Al(CH3)F2 adsorbed on Mo(321) was studied in detailed balance with unit sticking on r2SCAN+rVV10//rev-vdW-DF2 (remark: the same calculation in rev-vdW-DF2 missed its lab check on binding energies), where its log10 of the thermal desorption rate constant k_des in s⁻¹ at 200 °C equals -12.2, its log10 of the thermal desorption rate constant k_des in s⁻¹ at 300 °C equals -7.1 and its log10 of the thermal desorption rate constant k_des in s⁻¹ at 400 °C equals -3.5.